Computed values

According to r2SCAN+U, MnAlB3O7 [Cmme] has a total magnetic moment per atom of 0.00 Bohr magnetons per atom.
At the r2SCAN+U level, Pb3Fe4O9 [R-3, No. 148] shows a modulus of rigidity of 29 GPa and a modulus of elasticity in tension of 78 GPa.